Crystal	Symmetry	Theory	Result
RbZnInP₂	C2/m	DFT (r2SCAN)	average volume per atom 25 Å³ per atom
Mg₄Ni₂SiO₈	I4/mmm	hybrid DFT (HSE06)	heat of formation -2.5 eV/atom